First-principles data

r²SCAN predicts that an In atom (bonded to 5 O; 3.10 Å from the defect) at an O vacancy holding one H (charge -1; as H on metal; the missing O was bonded to 3 In and 1 Ga; nearest metals Ga at 1.9 Å, In at 2.4 Å, In at 2.6 Å, In at 2.7 Å and In at 3.1 Å) in amorphous indium gallium oxide with an atomic In:Ga ratio of 1:1 (remark: not checked against measurements; a learned potential made the glass; it may ionize in a larger cell; metals trap two of the electrons, and in HSE06 such forms are almost never as stable as charge +1; includes a lasting rearrangement of the glass; without the cell's charged background, about 0.2 eV higher per unit of positive charge; with the core hole its sign may differ) has an In 1s binding energy shift without final-state effects, relative to the In average in the defect-free film of -0.39 eV and an initial-state contribution to the In 1s binding energy shift, referenced to the same atom with no defect present of -0.26 eV.
harmonic transition-state theory on optB88-vdW//rev-vdW-DF2 gives adsorbed Si3H8 → adsorbed SiH3SiH2SiH2 + adsorbed H on Ni/Si-terminated NiSi(111) bearing 1.9 Me-amd ligands per nm² (1.54 nm² cell, Me-amd: N,N'-dimethylacetamidinate) (remark: the same calculation in rev-vdW-DF2 missed its lab check on clean surfaces' barriers; the layer rearranges into a higher form than its reference, and a lower one may exist; an adsorbed state may be short-lived; it may split as it lands; the search may have missed a lower arrangement of the layer; the saddle is mainly another motion than the bond's breaking; may be too fast, as any rise to the separated fragments isn't counted; a reactant or product has no intact minimum) a log10(k1/s⁻¹), forward step, T = 200 °C of 8.0, a log10(k1/s⁻¹), forward step, T = 300 °C of 8.6 and a log10(k1/s⁻¹), forward step, T = 400 °C of 9.1.
r²SCAN predicts that tetragonal SiO2 in P4_12_12 (low-cristobalite structure, pulled along [110], all other stress components zero) (remark: the structure may change to another form before the highest stress; past the first instability in r2SCAN) has a transverse strain ε_[001] under an applied tensile strain of 37.5% of -3.5 %, a transverse strain ε_[001] under an applied tensile strain of 40% of -4.0 %, a transverse strain ε_[001] under an applied tensile strain of 42.5% of -4.5 %, a transverse strain ε_[001] under an applied tensile strain of 45% of -4.8 %, a transverse strain ε_[001] under an applied tensile strain of 47.5% of -5.1 % and a transverse strain ε_[001] under an applied tensile strain of 50% of -5.4 %.
RPBE//rev-vdW-DF2 predicts that the reaction IrCp(CO)2* → Ir(cyclo[CCHCHCHCH])(CO)2* + H* on Ir(211) precovered with 5.5 H per nm² (supercell area of 1.82 nm²) (remark: an adsorbate's ring lies on the surface, and has nearly left its metal) has a reaction barrier measured from the adsorbed reactant of 0.64 eV.